In₃Sn₃Se₈ (indium tin selenide) (space group R3̄m, #166) | SCAN+rVV10 | density of states within about 0.4 eV of the Fermi energy 0.375 states/eV per atom
AlN (aluminum nitride) | BLYP | orientationally averaged effective hole mass (harmonic average) 0.718 m_0
Co₃Pt₂Ni₃ intermetallic (space group P4̄m2, #115), neutral Pt on the Co site (next to 2 Co, 6 Ni and 4 Pt), pure-element reservoirs, 32-atom supercell | DFT (r2SCAN) | E_f 0.17 eV
Ni₂MnGa intermetallic (space group I4/mmm, #139), (1 0 0) surface, t_film = 3.7 Å | DFT (LDA) | magnetization M 1.11 μB/atom
C4 Nb1 Si1 Ti2 (space group P3m1, #156) | hybrid DFT (HSE06) | density of states within about 0.4 eV of the Fermi energy 0.291 states/eV per atom
Nb₂Pd intermetallic (space group I4/mcm, #140), (1 0 1) surface, t_film = 7.9 Å | BEEF-vdW | density of states within about 0.2 eV of the Fermi energy 1.145 states/eV per atom
Hf2Ni2Ga, (101) film, about 12 Å thick (on the ordered crystal's own axes), with Fe for the outermost Ni | hybrid DFT (HSE06) | calculated bandgap energy 0.00 eV
Rh₃Ni₂ intermetallic (space group I4/mmm, #139), neutral Ni vacancy defect, nickel-rich, 25 atoms/cell | DFT (r2SCAN) | E_f 1.47 eV
Ru₂CoNi₃Al₆ intermetallic (space group P3m1, #156), neutral Co vacancy defect, simulation box of 48 atoms | OFR2 | density of states within about 0.4 eV of the Fermi energy 0.477 states/eV per atom
TaNbCu₃Al₃ intermetallic (space group P4mm, #99), neutral Al on the Nb site, pure-element reservoirs, 32-atom supercell | DFT (r2SCAN) | E_f -0.50 eV
In2GaPAs2 (space group Pm), neutral P vacancy (next to 3 Ga and 1 In), 24-atom cell, from the pure elements | DFT-PBEsol | E_f 2.41 eV
HfSe₃ (hafnium selenide) (space group P2₁/m, #11), substitutional C on the Se site (site 1 of 3), 1 in every 24 substituted | rVV10 | substitution energy E_sub 3.41 eV
C1 Ge1 Si3 (space group R3̄m, #166) | DFT (r2SCAN) | density of states within about 0.2 eV of the Fermi energy 0.045 states/eV per atom
C2 Ga1 S1 Ti4 (space group P6̄m2, #187) | PET-OMAD-S (machine-learned potential) | c44 129.4 GPa | ν_H 0.202 | polycrystalline longitudinal elastic wave velocity v_l 7.657 km/s | transverse wave speed c_T in a polycrystalline solid 4.678 km/s | elastic-constant Debye temperature T_D 658.8 K
ZrNi₂Si₂ (zirconium nickel silicide) (space group I4/mmm, #139), substitutional Pd on the Zr site, 1 in every 5 substituted | vdW-DF2 (remark: doubtful: it includes the strain energy of another functional's geometry) | substitution energy E_sub 2.50 eV
C2 Sb1 Sc3 (space group P6₃/mmc, #194), substitutional Nb on the Sc site (3-fold site), 1 in every 18 substituted | PET-MAD-S 1.6 (machine-learned potential) | substitution energy E_sub -0.62 eV
L12 VPd₃, substitutional Co on the Pd site, 1 in every 24 substituted | DFT (r2SCAN) (remark: doubtful: the cells may be in different spin or electronic states, so their differences needn't come from the stated change) | density of states within about 0.4 eV of the Fermi energy 0.887 states/eV per atom | near-E_F spin polarization 51.45 % | largest single-site spin moment (m_max) 2.061 μB
IrCu (space group C2/m), (100) surface, 4.3 Å film | DFT-PBEsol | workfunction 5.33 eV
Ti₂GaC (titanium gallium carbide) (space group R3̄m, #166), (112̄0) surface, t_film = 6.1 Å | DFT-PBEsol | workfunction 3.40 eV
LaPdAuIn intermetallic (space group R3m, #160), (112̄0) surface, t_film = 7.1 Å | hybrid DFT (HSE06) (remark: doubtful: it includes the strain energy of another functional's geometry) | specific surface energy 0.93 J m-2
Y2CBr2 (space group R-3m), sheet, 3 layers | r2SCAN+D3(BJ) | calculated E_g (direct) 1.218 eV
TaNb₂Mo₂W₆ intermetallic (space group Cm, #8) | DFT-PBEsol | calculated bandgap energy 0.00 eV
TaRu3 (space group R-3m), (0001) surface, 21.9 Å film | r2SCAN+SOC | specific surface energy 2.40 J m-2
scheelite-type BaWO4 (space group I41/a), Ag substituting for W, 1 in 4 | DFT-PBEsol | substitution energy E_sub 14.19 eV
As1 In3 Sb2(1 0 0) slab (space group C2/m, #12), t_film = 9.1 Å | DFT (r2SCAN) | specific surface energy 0.32 J m-2
CrNiMo₂B₂ (chromium nickel molybdenum boride) (space group Pnc2, #30) | PET-OMat-S (machine-learned potential) | G_VRH 119.8 GPa | aggregate Young's modulus Y (VRH) 311.2 GPa | maximum zone-centre phonon frequency ω_max of the modelled cell 622.5 1/cm | E_mix (ref. CrMoB and NiMoB, both P4/nbm) 47.67 meV atom⁻¹ | ν_H 0.299 | polycrystalline longitudinal elastic wave velocity v_l 7.061 km/s
Hf3AlN (space group Cmcm), Se substituting for N, 1 in 6 | DFT-PBEsol | substitution energy E_sub 3.20 eV
Bi3 Sb1 Se8 (space group P1, #1) | MS-PBEl | conduction-band effective mass 0.18 m_0
Ca₂LaCu₄Ga₂ intermetallic (space group C2/m, #12) | PET-OMat-S (machine-learned potential) | cell volume per atom 20.5 A^3/atom
Zr₄PdPt₃In₈ intermetallic (space group I4/mmm, #139) | DFT-PBEsol | density of states within about 0.4 eV of the Fermi energy 0.456 states/eV per atom | G_VRH 45.59 GPa | aggregate Young's modulus Y (VRH) 121.9 GPa | maximum zone-centre phonon frequency ω_max of the modelled cell 194.6 1/cm | E_mix (ref. ZrPdIn₂ and ZrPtIn₂, both P4/mmm) -2.558 meV atom⁻¹ | ν_H 0.336
KBiO₂ (potassium bismuth oxide) (space group C2/c, #15), substitutional Sn on the Bi site, 1 in every 8 substituted | DFT (r2SCAN) | total spin moment m_s of the cell 1 μB | largest single-site spin moment (m_max) 0.128 μB
Ag₆Al₅ intermetallic (space group Cm, #8), neutral Ag vacancy defect (site 1 of 6), simulation box of 33 atoms | DFT-PBEsol | density of states within about 0.4 eV of the Fermi energy 0.324 states/eV per atom